Computed values

ordered GaAs₀.₇₅Sb₀.₂₅ (No. 121), Si(Ga) defect, 1-in-20 replacement by LDA (remark: doubtful: it includes the strain energy of another functional's geometry) → energy of substitution 1.24 eV
La2Pd6Zn (P-3m1), (0001) surface, 11.7 Å film by HSE06 (remark: doubtful) → vacuum work function 4.39 eV
Li₂SnI₄ (No. 2), Bi(Sn) defect, 1-in-5 replacement by r2SCAN → total magnetization of the cell 1 Bohr magnetons, largest single-site spin moment (m_max) 0.541 Bohr magnetons
YWN₃ (No. 12) by HSE12s → calculated lowest direct bandgap 1.528 eV
Ni₅Al (No. 65) by PBEsol → lattice constant a 3.523 Å, b-axis length 10.46 Å, c 3.485 Å
Pd5AgZn4 (P4/mmm), neutral Zn-on-Pd antisite (13-fold site), 40-atom cell by vdW-DF2 → DOS within ~0.4 eV of EF 0.272 states/eV per atom
ScHfN2 (P4/mmm), (110) surface, 6.7 Å film by LDA → calculated Eg 0.00 eV
Sc₄PdCu₂Ga (No. 166) by HSE06 → DOS within ~0.4 eV of EF 0.526 states/eV per atom